Calculations on a rhenium-for-tungsten substitution (next to 3 Mo, 2 Nb and 3 W) in ordered NbW2.5Mo2.5 (C2/m) (dopant: Re, 20%) with HSE06 hybrid DFT yield a DOS near E_F (about ±0.4 eV) of 0.364 states/eV per atom.